1. ScZrAg (Cmcm): r2SCAN meta-GGA width of hyperbolic range 0.00 eV, mean interband ε2 from 800 to 2500 nm 38
2. CaYRh₂As₂ (P-3m1): r2SCAN meta-GGA width of hyperbolic range 0.93 eV, mean interband ε2 from 800 to 2500 nm 18
3. Ca₃Al₅ (Cmcm): r2SCAN meta-GGA width of hyperbolic range 0.00 eV, mean interband ε2 from 800 to 2500 nm 32
4. Ca₄SiAs (P4/mmm): r2SCAN meta-GGA width of hyperbolic range 0.00 eV, mean interband ε2 from 800 to 2500 nm 0.33
5. MgBi (C2/m): r²SCAN+rVV10 width of hyperbolic range 1.78 eV, mean interband ε2 from 800 to 2500 nm 8.2
6. Ca₈PdAg₂ (C2/m): r2SCAN meta-GGA width of hyperbolic range 0.00 eV, mean interband ε2 from 800 to 2500 nm 27
7. Sr₃Pd₈Zn (R3m): r2SCAN meta-GGA width of hyperbolic range 0.00 eV, mean interband ε2 from 800 to 2500 nm 36
8. TaNb₅W₆ (Immm): r2SCAN meta-GGA width of hyperbolic range 0.00 eV, mean interband ε2 from 800 to 2500 nm 25
9. Sc₄RhAl₃ (P4/mmm): r2SCAN meta-GGA width of hyperbolic range 0.00 eV, mean interband ε2 from 800 to 2500 nm 21
10. CaY2Sc (R3m): r2SCAN meta-GGA width of hyperbolic range 0.00 eV, mean interband ε2 from 800 to 2500 nm 34
11. CaAl₁₂ (I4/mmm): r2SCAN meta-GGA width of hyperbolic range 0.00 eV, mean interband ε2 from 800 to 2500 nm 96
12. Ba₂AuTe₂F₂ (P-4m2): r²SCAN+rVV10 width of hyperbolic range 0.78 eV, mean interband ε2 from 800 to 2500 nm 0.40
13. YAuZn (P63/mmc): r2SCAN meta-GGA width of hyperbolic range 0.00 eV, mean interband ε2 from 800 to 2500 nm 33
14. Mg₂Ag₃Zn (Cmmm): r2SCAN meta-GGA width of hyperbolic range 0.00 eV, mean interband ε2 from 800 to 2500 nm 21
15. Y₃Mg₂RhIr₂Sn (Amm2): r2SCAN meta-GGA width of hyperbolic range 0.00 eV, mean interband ε2 from 800 to 2500 nm 38
16. Bi₅Rh₂O₁₂ (C2/m): r2SCAN meta-GGA width of hyperbolic range 0.64 eV, mean interband ε2 from 800 to 2500 nm 9.2
17. Y₂Ir₄GeSi₃ (P-4m2): r2SCAN meta-GGA width of hyperbolic range 0.00 eV, mean interband ε2 from 800 to 2500 nm 31
18. NiPd2Sn4 (C2/m): r2SCAN meta-GGA width of hyperbolic range 0.00 eV, mean interband ε2 from 800 to 2500 nm 44
19. YMg₅Sn₆ (C2/m): r2SCAN meta-GGA width of hyperbolic range 0.00 eV, mean interband ε2 from 800 to 2500 nm 42
20. Ni2IrCu2Zn2 (C2/m): r2SCAN meta-GGA width of hyperbolic range 0.00 eV, mean interband ε2 from 800 to 2500 nm 48
21. SrPt₂Cd₄ (P4₂/mnm): r2SCAN meta-GGA width of hyperbolic range 0.00 eV, mean interband ε2 from 800 to 2500 nm 27
22. Sr₄Pt₂Zn₃ (C2/m): r2SCAN meta-GGA width of hyperbolic range 0.00 eV, mean interband ε2 from 800 to 2500 nm 32
23. LaCuGa11 (C2/m): r2SCAN meta-GGA width of hyperbolic range 0.00 eV, mean interband ε2 from 800 to 2500 nm 105
24. Pd₁₂Cu₃Ag (P4/mmm): r2SCAN meta-GGA width of hyperbolic range 0.00 eV, mean interband ε2 from 800 to 2500 nm 35